DFT results

According to HSE06, Nb-site Cr (Cr_Nb) in HfNb2Mo (space group P4/mmm, #123) (substituted fraction x = 1/16) has a density of states within about 0.4 eV of the Fermi level of 0.889 states/eV per atom.

According to r2SCAN, SiGeC2 (space group Cm, #8) has an energy of formation of -0.02 eV per atom.